Computed values

cubic antiperovskite CMgNi3, under uniaxial strain of +1.6% in the [001] direction, other dimensions fixed; PBE; mean distance to the nearest neighbour: 2.074 Å; shortest distance from Ni to its first shell of neighbours: 1.910 Å; longest distance from Ni to its first shell of neighbours: 1.940 Å
Ba2Sb (space group I4/mmm), shear strain of +1.8% between the [110] and [001] directions; PBE; mean distance to the nearest neighbour: 3.582 Å; shortest distance from Sb to its first shell of neighbours: 3.544 Å; longest distance from Sb to its first shell of neighbours: 3.879 Å
alpha-N4Si3 (space group P31c), shear strain of +5.4% between the [0001] and [1-100] directions; PBEsol; mean distance to the nearest neighbour: 1.736 Å; shortest distance from N to its first shell of neighbours: 1.720 Å; longest distance from N to its first shell of neighbours: 1.770 Å
Ga2IrMn (space group P4/mmm), under uniaxial strain of +1% in the [100] direction, other dimensions fixed; PBEsol; mean distance to the nearest neighbour: 2.604 Å; shortest distance from Ir to its first shell of neighbours: 2.612 Å; longest distance from Ir to its first shell of neighbours: 3.241 Å
V6FeAu (space group Pm-3), +2.4% shear strain between [110] and [001]; PBEsol; mean distance to the nearest neighbour: 2.340 Å; shortest distance from Fe to its first shell of neighbours: 2.581 Å; longest distance from Fe to its first shell of neighbours: 2.632 Å
CuInPI (space group I212121), +3% shear strain between [010] and [001]; PBE; mean distance to the nearest neighbour: 2.457 Å; shortest distance from I to its first shell of neighbours: 2.806 Å; longest distance from I to its first shell of neighbours: 3.070 Å
TiW (space group Cmmm), shear strain of +2.4% between the [010] and [100] directions; PBEsol; mean distance to the nearest neighbour: 2.712 Å; shortest distance from W to its first shell of neighbours: 2.712 Å; longest distance from W to its first shell of neighbours: 2.777 Å
ordered Zr0.5Ti0.5O2 (space group Cmmm), shear strain of +4.5% between the [100] and [010] directions; PBEsol; mean distance to the nearest neighbour: 1.988 Å; shortest distance from Ti to its first shell of neighbours: 1.958 Å; longest distance from Ti to its first shell of neighbours: 1.993 Å
Ce2ZrO6 (space group P-3m1), +1.6% biaxial strain in the (0001) plane, other dimensions held; PBE; mean distance to the nearest neighbour: 2.280 Å; shortest distance from O to its first shell of neighbours: 2.155 Å; longest distance from O to its first shell of neighbours: 2.761 Å
ZnSiN2 (space group P3m1), +2.25% shear strain between [11-20] and [1-100]; PBE; mean distance to the nearest neighbour: 1.791 Å; shortest distance from Zn to its first shell of neighbours: 1.954 Å; longest distance from Zn to its first shell of neighbours: 2.118 Å
Ba2CrO6Re (space group Fm-3m), at the lattice parameters of Sr2CrReO6; PBEsol (remark: doubtful); mean distance to the nearest neighbour: 2.095 Å; mean distance from the Ba site to its 12 nearest neighbours: 2.746 Å
ordered Hf0.5Ti0.5Se2, 2D sheet, at the lattice parameters of HfZrSe4; PBEsol; mean distance to the nearest neighbour: 2.596 Å; height between the outermost atoms: 3.041 Å; mean distance from the Ti site to its 6 nearest neighbours: 2.585 Å
GeN4Si2 (space group Imma), ε_biax = +1.6% in the (001) plane, all other strains zero; PBEsol; mean distance to the nearest neighbour: 1.846 Å; shortest distance from Ge to its first shell of neighbours: 1.982 Å; longest distance from Ge to its first shell of neighbours: 1.984 Å
HfNbSe4, 2D sheet, at the lattice parameters of HfVSe4; PBEsol; mean distance to the nearest neighbour: 2.602 Å; height between the outermost atoms: 3.308 Å; mean distance from the Nb site to its 6 nearest neighbours: 2.596 Å
39R-CSi (space group R3m), under uniaxial strain of +2.25% in the [0001] direction, other dimensions fixed; PBEsol; mean distance to the nearest neighbour: 1.894 Å; shortest distance from Si to its first shell of neighbours: 1.894 Å; longest distance from Si to its first shell of neighbours: 1.927 Å
AlCsSeTe (space group Fmmm), under uniaxial strain of +3% in the [010] direction, other dimensions fixed; PBE; mean distance to the nearest neighbour: 2.773 Å; shortest distance from Cs to its first shell of neighbours: 3.497 Å; longest distance from Cs to its first shell of neighbours: 3.929 Å
Ir3PtSi4 (space group P4mm), at the lattice parameters of PtNi3Si4; PBE; mean distance to the nearest neighbour: 2.303 Å; mean distance from the Ir site to its 10 nearest neighbours: 2.590 Å
CdSe3TeZn3 (space group Pmm2), shear strain of +3.6% between the [010] and [100] directions; PBE; mean distance to the nearest neighbour: 2.549 Å; shortest distance from Se to its first shell of neighbours: 2.507 Å; longest distance from Se to its first shell of neighbours: 2.673 Å
O6Sr2TaTi (space group P4/mmm), shear strain of +2.25% between the [110] and [001] directions; PBE; mean distance to the nearest neighbour: 2.145 Å; shortest distance from Ta to its first shell of neighbours: 2.002 Å; longest distance from Ta to its first shell of neighbours: 2.005 Å
Ba2ZrTiO6 (space group Amm2), on the lattice of Pb2ZrTiO6; PBE; mean distance to the nearest neighbour: 2.126 Å; mean distance from the Ba site to its 5 nearest neighbours: 2.850 Å
Bi2GeI2 (space group R-3m), ε_biax = +2.4% in the (0001) plane, all other strains zero; PBE+D3(BJ); mean distance to the nearest neighbour: 3.089 Å; shortest distance from I to its first shell of neighbours: 3.283 Å; longest distance from I to its first shell of neighbours: 3.283 Å
KNaF2 (space group R-3m), +2.25% shear strain between [11-20] and [0001]; PBEsol; mean distance to the nearest neighbour: 2.415 Å; shortest distance from F to its first shell of neighbours: 2.362 Å; longest distance from F to its first shell of neighbours: 2.615 Å
wurtzite AlN (space group P63mc), +1.6% biaxial strain in the (10-10) plane, other dimensions held; LDA; mean distance to the nearest neighbour: 1.887 Å; shortest distance from Al to its first shell of neighbours: 1.887 Å; longest distance from Al to its first shell of neighbours: 1.906 Å
ordered NbS1.5Se0.5, 2D sheet; PBE; mean distance to the nearest neighbour: 2.499 Å; height between the outermost atoms: 3.291 Å; lattice constant a: 3.378 Å; lattice constant b: 5.852 Å; mean distance from the Nb site to its 6 nearest neighbours: 2.516 Å